{"formula": "Zn5HgO6", "sg": "C2/m", "xc": "PBEsol+D3(BJ)", "formation energy from the elements [eV per atom]": -1.16}
{"formula": "Mn4Co3Ni", "sg": "P4/mmm", "xc": "PBEsol", "formation energy from the elements [eV per atom]": 0.04}
{"formula": "ZrVB4", "sg": "P6/mmm", "xc": "r2SCAN+SOC", "formation energy from the elements [eV per atom]": -0.88}
{"formula": "Cu2P", "sg": "Fm-3m", "xc": "HSE06", "formation energy from the elements [eV per atom]": -0.09}
{"formula": "KLiAl2Si2", "sg": "P4mm", "xc": "PBEsol", "formation energy from the elements [eV per atom]": -0.10}
{"formula": "CrB2", "sg": "P6_3/mmc", "xc": "r2SCAN-L", "formation energy from the elements [eV per atom]": -0.35, "observed": "CrB2 (C32, hexagonal, P6/mmm): formation enthalpy -31 kcal/mol"}
{"formula": "Sn3C", "sg": "R-3m", "xc": "BEEF-vdW", "formation energy from the elements [eV per atom]": 0.52}
{"formula": "LaAgPdIn", "sg": "R3m", "xc": "LDA", "remark": "doubtful: it includes the strain energy of another functional's geometry", "formation energy from the elements [eV per atom]": -0.52}
{"formula": "LiAgHgSiSe3Te", "sg": "P1", "xc": "r2SCAN+SOC", "formation energy from the elements [eV per atom]": -0.52}
{"formula": "LaLuAg2Cu2Zn6", "sg": "Imm2", "xc": "HSE06", "formation energy from the elements [eV per atom]": -0.27}
{"formula": "Ag2HgGeS3Se", "sg": "Cm", "xc": "r2SCAN", "formation energy from the elements [eV per atom]": -0.29}
{"formula": "CuAl2-type Fe2B", "xc": "PBEsol", "formation energy from the elements [eV per atom]": -0.38, "observed": "formation enthalpy -71.13 kJ/mol (298 K)"}
{"formula": "ordered InSe2.5S0.5", "sg": "P1", "xc": "HSE06+D3(BJ)", "formation energy from the elements [eV per atom]": -0.35}
{"formula": "LiAlTe2", "sg": "I4/mcm", "xc": "r2SCAN", "formation energy from the elements [eV per atom]": -0.72}
{"formula": "Ti2SnO6", "sg": "P-31m", "xc": "PBEsol", "formation energy from the elements [eV per atom]": -2.63}
{"formula": "BaPt", "sg": "R-3m", "xc": "PBEsol", "formation energy from the elements [eV per atom]": -0.63}
{"formula": "PdAlO2", "sg": "P6_3/mmc", "xc": "SevenNet-l3i5 (machine-learned potential)", "formation energy from the elements [eV per atom]": -1.94}
{"formula": "BeCdSn2SbAs3", "sg": "Cm", "xc": "PET-OMat-S (machine-learned potential)", "formation energy from the elements [eV per atom]": -0.10}
{"formula": "TaWN2", "sg": "Pmc2_1", "xc": "PBEsol", "formation energy from the elements [eV per atom]": -0.56}
{"formula": "MgLa2SiO6", "sg": "R-3", "xc": "PBEsol", "formation energy from the elements [eV per atom]": -3.26}
{"formula": "Pb6HgTe7", "sg": "I4/mmm", "xc": "PBEsol", "formation energy from the elements [eV per atom]": -0.31}
{"formula": "ordered PbS0.2Te0.8", "sg": "C2/m", "xc": "AM05", "remark": "doubtful: it includes the strain energy of another functional's geometry", "formation energy from the elements [eV per atom]": -0.38}
{"formula": "PdAuIn", "sg": "Imma", "xc": "PET-OMat-S (machine-learned potential)", "formation energy from the elements [eV per atom]": -0.32}
{"formula": "BaAl2Sn3", "sg": "P6/mmm", "xc": "r2SCAN", "formation energy from the elements [eV per atom]": -0.11}